Calculated properties

With r²SCAN, we obtain for a neutral missing S atom (V_S) (site 1 of 3) in Pd₂SeS₃ in P2₁ (24-site supercell) a mean outward NN displacement Δr around the defect of -0.169 angstrom and a largest displacement of a host atom of 0.505 angstrom.

With r²SCAN, we obtain for neutral antisite In on the As sublattice (In_As) (site 4 of 8) in In₃AlAs₄ in Cm (48-site supercell) a mean outward NN displacement Δr around the defect of 0.122 angstrom and a largest displacement of a host atom of 0.227 angstrom.

Calculations on a neutral Te vacancy (next to 3 Ge) in Ge2Bi2STe4 in R3m (36-atom cell) with r2SCAN+rVV10 yield a mean outward NN displacement Δr around the defect of 0.078 angstrom and a largest displacement of a host atom of 0.407 angstrom.

With r²SCAN, we obtain for a neutral Mo vacancy (site 2 of 3) in Mo3Rh5 in Amm2 (32-atom cell) a mean outward NN displacement Δr around the defect of -0.029 angstrom and a largest displacement of a host atom of 0.064 angstrom.

With r²SCAN, we obtain for a neutral S-on-Pb antisite (site 6 of 6) in Pb3S2Se in Cm (36-atom cell) a mean outward NN displacement Δr around the defect of 0.013 angstrom and a largest displacement of a host atom of 0.445 angstrom.

With r²SCAN, we obtain for neutral antisite Te on the Cd sublattice (Te_Cd) (next to 2 Se and 2 Te) in Cd₂Hg₂SeTe₃ in Amm2 (32-site supercell) a mean outward NN displacement Δr around the defect of 0.148 angstrom and a largest displacement of a host atom of 0.413 angstrom.

With r²SCAN, we obtain for neutral antisite Sb on the As sublattice (Sb_As) (site 2 of 3) in In₅AlAs₃Sb₃ in P3m1 (36-site supercell) a mean outward NN displacement Δr around the defect of 0.136 angstrom and a largest displacement of a host atom of 0.160 angstrom.

Calculations on a neutral missing O atom (Va_O) (site 2 of 2) in perovskite ScVO₃ (40-site supercell) with r²SCAN yield a mean outward NN displacement Δr around the defect of -0.025 angstrom and a largest displacement of a host atom of 0.098 angstrom.

With r²SCAN, we obtain for a neutral missing Ge atom (V_Ge) in AgGeTaO₅ in C2/c (32-site supercell) a mean outward NN displacement Δr around the defect of 0.200 angstrom and a largest displacement of a host atom of 2.231 angstrom.

With r²SCAN, we obtain for a neutral missing Ta atom (V_Ta) (next to 4 Mo, 4 Ta and 6 W) in Ta₃W₂Mo in Pm (36-site supercell) (remark: doubtful: the result may have an error that comes from the set-up or the analysis) a mean outward NN displacement Δr around the defect of -0.040 angstrom.

With r²SCAN, we obtain for neutral antisite Ge on the vanadium sublattice (Ge_V) (6-fold site) in V₅GaGe₂ in C2/c (32-site supercell) a mean outward NN displacement Δr around the defect of 0.083 angstrom and a largest displacement of a host atom of 0.136 angstrom.

Calculations on a neutral missing N atom (V_N) in chalcopyrite ZnGeN₂ (32-site supercell) with PBEsol yield a mean outward NN displacement Δr around the defect of -0.033 angstrom and a largest displacement of a host atom of 0.122 angstrom.

With r²SCAN, we obtain for a neutral missing Ca atom (V_Ca) in CaGa₃Al in I4mm (25-site supercell) a mean outward NN displacement Δr around the defect of -0.018 angstrom and a largest displacement of a host atom of 0.082 angstrom.

With r²SCAN, we obtain for a neutral missing As atom (V_As) in Ca₂MgPAs in Cmc2₁ (30-site supercell) a mean outward NN displacement Δr around the defect of 0.021 angstrom and a largest displacement of a host atom of 0.145 angstrom.

Calculations on a neutral missing Se atom (V_Se) in KCuSe in P6₃/mmc (24-site supercell) with r²SCAN yield a mean outward NN displacement Δr around the defect of 0.047 angstrom and a largest displacement of a host atom of 0.047 angstrom.

With r²SCAN, we obtain for a neutral Mn-on-Co antisite in MnCoB2 in Pmc21 (32-atom cell) a mean outward NN displacement Δr around the defect of 0.033 angstrom and a largest displacement of a host atom of 0.065 angstrom.

Calculations on a neutral missing Fe atom (V_Fe) in FeCo₃ in I4/mmm (32-site supercell) with PBEsol yield a mean outward NN displacement Δr around the defect of -0.049 angstrom and a largest displacement of a host atom of 0.053 angstrom.

With r2SCAN+D3(BJ), we obtain for a neutral missing W atom (V_W) (site 1 of 3) in NbW₃S₇Se in P3m1 (36-site supercell) a mean outward NN displacement Δr around the defect of 0.009 angstrom and a largest displacement of a host atom of 0.127 angstrom.

With r²SCAN, we obtain for neutral antisite Ca on the Sr sublattice (Ca_Sr) (site 3 of 5) in Sr₁₄CaMg in P4/mmm (32-site supercell) a mean outward NN displacement Δr around the defect of -0.042 angstrom and a largest displacement of a host atom of 0.056 angstrom.

With PBEsol, we obtain for a neutral Cu vacancy in IrCuB in Fdd2 (24-atom cell) a mean outward NN displacement Δr around the defect of 0.000 angstrom and a largest displacement of a host atom of 0.057 angstrom.

Calculations on neutral antisite Sb on the Ga sublattice (Sb_Ga) (site 4 of 4) in Ga₂AsSb in P1 (32-site supercell) with r²SCAN yield a mean outward NN displacement Δr around the defect of 0.259 angstrom and a largest displacement of a host atom of 0.492 angstrom.

With r²SCAN, we obtain for a neutral Nb vacancy (site 1 of 2) in Ta4Nb2TiC7 in Cm (42-atom cell) a mean outward NN displacement Δr around the defect of 0.035 angstrom and a largest displacement of a host atom of 0.121 angstrom.

With r²SCAN, we obtain for a neutral missing As atom (V_As) (5-fold site) in La₂Pd₄As₃Te in P4̄m2 (30-site supercell) a mean outward NN displacement Δr around the defect of -0.523 angstrom and a largest displacement of a host atom of 1.558 angstrom.

Calculations on neutral antisite Na on the As sublattice (Na_As) (next to 4 Li and 2 Na) in Cs₂NaLi₃As₂ in Pm (32-site supercell) with r²SCAN yield a mean outward NN displacement Δr around the defect of 0.142 angstrom and a largest displacement of a host atom of 0.668 angstrom.